First-principles data

Au on Si's site near the interface of SiO2 on Si0.75Ge0.25(001) strained to Si, 3.6 angstroms inside the Si0.75Ge0.25 from interface 1 by HISS (remark: one site in one model; shallow levels aren't counted) -> stable charge with the Fermi level at the VBM of Si0.75Ge0.25 0.00 e, stable charge with the Fermi level at the CBM of Si0.75Ge0.25 -1 e